Computed values

Cs2SnBr2Cl2 [I4/mmm] was studied in r²SCAN+rVV10, where its formation energy equals -1.73 eV/atom. Within r2SCAN, TiFe3 [Cmcm] is found to have a formation energy of -0.11 eV/atom. Within r²SCAN+U, Cr2Ti3Sb(PO4)6 [P1] is found to have a formation energy of -2.54 eV/atom. Within r²SCAN+U+rVV10, KTl2MoCl6 [R-3m] is found to have a formation energy of -1.44 eV/atom. Ag₂CuP₂O₇ [C2/c] was studied in r2SCAN, where its formation energy equals -1.61 eV/atom. Within r2SCAN, Ba2Ir3PtSn4 [P-4m2] is found to have a formation energy of -0.55 eV/atom. MgHfPtCu [F4̄3m] was studied in r2SCAN, where its formation energy equals -0.64 eV/atom. Within r²SCAN+U, CsV3[BP2O8(OH)2]2·2H2O [C2/m] is found to have a formation energy of -2.18 eV/atom. Within r2SCAN, Nb6IrSn [Pm-3] is found to have a formation energy of -0.31 eV/atom. Within r2SCAN, EuPd₃S₄ [Pm3̄n] is found to have a formation energy of -1.00 eV/atom. YPt₇Sn₂Ge₂ [I4/mmm] was studied in r2SCAN, where its formation energy equals -0.62 eV/atom. Within r2SCAN, Hf₂PtCu₃ [P4mm] is found to have a formation energy of -0.45 eV/atom. Within r2SCAN, YFeNi2 [R-3m] is found to have a formation energy of -0.26 eV/atom. Ca₃PdAg [P2₁/c] was studied in r2SCAN, where its formation energy equals -0.42 eV/atom. Cs₃ClF₆ [Immm] was studied in r2SCAN, where its formation energy equals -2.06 eV/atom. Mg₂Sn₅ [P4/mbm] was studied in r2SCAN, where its formation energy equals 0.01 eV/atom.